Calculated properties

Formula & Case & Functional & Remark & Result \\
\hline
free-standing (001) slab of tetragonal (P42/nmc) HfO2 with 2 cation layers & indexed with a = 3.6 Å, b = 3.6 Å, c = 5.2 Å, 2 × (O → 2 F) per 25 Å² surface cell on each side & one-shot HSE06 on r2SCAN+rVV10 orbitals and geometries & not checked against measurements; the film left that phase as it relaxed, and what it became depends on the search & excess energy normalised to surface area, averaged over both sides, taking the crystal and free HF and H2O at 0 K as zero -1.386 J m-2; relative energy ΔE with the bulk m-phase (P21/c) and isolated HF and H2O at 0 K as reference states -944.0 meV per cation \\
free-standing ZrO2 slab (parent phase: non-polar orthorhombic Pbcn, orientation: (111), cation layers: 5) & Miller indices based on a 5.0 × 5.6 × 5.2 Å unit cell, relaxed in-plane lattice constants, areas taken before relaxation, unpassivated & one-shot HSE06 on r2SCAN+rVV10 orbitals and geometries & not checked against measurements; the Pbcn crystal isn't quite a minimum; the film left that phase as it relaxed, and what it became depends on the search & surface excess energy per unit area relative to the parent crystal, averaged over both sides 0.691 J m-2; relative energy with the bulk monoclinic (P21/c) phase set to zero 316.5 meV per cation \\